DFT (PBEsol) run on triclinic GaIn₂BNP₃ (space group P1), ε_biax = -1% in the (010) plane (remark: doubtful: the gap is so narrow that the bands may be inverted) finished: directionally averaged hole effective mass (harmonic mean) = 0.207 m_0